| Crystal | System | Theory | Remark | Result |
|---|---|---|---|---|
| Σ9 (771)/(-5-57)[1-10] asymmetric tilt grain boundary in rock-salt TiN | - | DFT-r2SCAN | a lower structure may exist | radius of the largest interstitial hole, to the nearest nucleus 2.43 Å |
| amorphous Al2O3 surface with OH at an areal density of 7.2 nm⁻² | Si atom (bonded to O and 3 C) of intact adsorbed SiMe3(OMe), coverage 0.90 per nm² | HSE06 ΔSCF on r2SCAN+rVV10 geometries | not checked against measurements; one small patch, and a learned potential made the glass; the surface is metastable, as it has a lower form | core-level Si 2p3/2 binding-energy shift (relative to Si bonded to O and 3 C in gaseous SiMe3(OMe)) 0.51 eV |
| otherwise H-covered Ge(001)-2×1 | reaction Cl* + H* → HCl(g) (recombinative desorption) with one atom from each of two neighbouring top atoms that aren't dimerised (GeH-Cl and GeH-H), 2.56 nm² cell | r2SCAN+rVV10 | - | Cl-H distance at the transition state (a bond that the reaction forms) 1.46 Å; Ge-H distance at the transition state (a bond that the reaction breaks) 1.94 Å; Ge-Cl distance at the transition state (a bond that the reaction breaks) 2.85 Å; lower bound on the transition state's imaginary frequency 421 cm-1 |
| the gas-phase dissociation VH4⁻ → VH3⁻ + H | - | ωB97M-V//ωB97X-D3(BJ) | not checked against measurements | dissociation energy at 0 K 2.64 eV |
| amorphous InGaZnO4 (cooled at 3 K/ps) | In atom (bonded to 6 O at 2.08 to 2.41 Å), defect-free, quenched sample 7 | HSE06 on r2SCAN geometries | such values missed their lab check, which had only other elements; a learned potential made the glass | quadrupole coupling C_Q of ¹¹⁵In -92 MHz |
| tetragonal perovskite barium metatitanate | interstitial Ni atom (Ni_i) | DFT-HSE06 | the perfect host is probably unstable at 0 K; a lower state may be missing; this method missed its lab check on levels | emission width at 300 K (hole capture at charge +1) 0.78 eV |
| dissociation step *N2 → 2 *N on the (110) facet of RhAl terminated by both Al and Rh | - | r2SCAN+rVV10//rev-vdW-DF2 | not checked against measurements | reaction energy (each species adsorbed separately) 0.52 eV |
| the gas-phase reaction SnH3(OEt) → SnH3(OH) + C2H4 | - | r2SCAN-D4//PBE0-D3(BJ) | not checked against measurements | activation enthalpy at 298 K (one step) 237.4 kJ/mol |
| CF3 adsorbed on Ru(0001) bearing a monolayer H overlayer in fcc hollows | coverage 0.99 per nm², intact | r2SCAN+rVV10 | at best metastable, as a reacted form is lower in r2SCAN+rVV10 | net Bader charge on the adsorbate -0.34 e; work function change on adsorption 0.49 eV; magnitude of the adsorbate's Hirshfeld spin moment 0.00 μB |
| chlorine substituting for oxygen in amorphous indium gallium zinc oxide (In:Ga:Zn = 1:1:4) | - | HSE06 (relaxed in HSE06) | a learned potential made the glass; not checked against measurements; the sites that gave a value needn't be typical | standard deviation over sites of the reaction energy of filling the O vacancy (from ½Cl2, charge 0 when empty and +1 when filled, Fermi level at the conduction band minimum) 0.12 eV; standard deviation over sites of the reaction energy of filling the O vacancy (from ½Cl2, charge +2 when empty and +1 when filled, Fermi level at the conduction band minimum) 0.28 eV |
| amorphous Si2N2O with 1.7 NH2, 3.4 OH and 3.4 NH per nm² | reaction OH* + aniline → NHPh* + H2O, 1.18 nm² cell | ωB97M-V//r2SCAN+rVV10 | r2SCAN+rVV10 missed its lab check on barriers; its edge-sharing tetrahedra may be unusually reactive; one patch of a glass that a learned potential made; the slab has a lower form | activation barrier (from the adsorbed state) 1.79 eV; transition-state energy (relative to the separated reactants) 0.95 eV |
| bcc Mo(110) with one surface Mo vacancy per cell | 112 Å² surface cell | PBEsol + Boltzmann transport | the same calculation in r2SCAN missed its lab check | diffuseness 1 - p of electron scattering (share of drift momentum lost, 0 if specular) 0.444; added resistivity times thickness per surface of a thick film (averaged over current directions) 4.55 μΩ cm nm; added resistivity times thickness per surface of a thick film (current along [001]) 4.93 μΩ cm nm; added resistivity times thickness per surface of a thick film (current along [1-10]) 4.18 μΩ cm nm; diffuse-scattering cross-section per defect 37.7 Å²; rise in resistivity times thickness over the clean surface's, scaled to one defect per nm² 3.86 μΩ cm nm |